Computed values

| Formula | Space group | System | Method | Electron affinity [eV] |
|---|---|---|---|---|
| AgGaTeSe | Cc | (11-1) surface, ending in Ag over Se, from the bulk band edges | HSE06 | 4.1 |
| triclinic YPSe3S(011) slab | P-1 | top layer Se, then S, from the bulk band edges | r²SCAN+rVV10 | 4.5 |
| monoclinic lead sulfide (PbS3) | P2_1/m | (100) slab, top layer Pb, then S, from the bulk band edges | r²SCAN+rVV10 | 4.4 |
| monoclinic BaMn2Si2O7(001) slab | C2/c | top layer MnO, then O, from the bulk band edges | HSE06 | 1.4 |
| orthorhombic barium iron fluoride (BaFeF4) | Cmc2_1 | (110) slab, top layer F, then Ba, from the bulk band edges | r²SCAN+U | 0.4 |
| tetragonal NiSi3P4(102) slab | I-42m | top layer NiSi3P4, then NiSi3P4, from the bulk band edges | r²SCAN | 4.7 |
| Ba4Mg(CN2)4F2 | P21/c | (001) surface, ending in BaN2 over C, from the bulk band edges | HSE06 | 0.0 |
| orthorhombic zinc gallium aluminum oxide (ZnGaAlO4) | Imma | (110) slab, top layer half a plane of Zn, then 2 O, from the bulk band edges | HSE06 | 2.5 |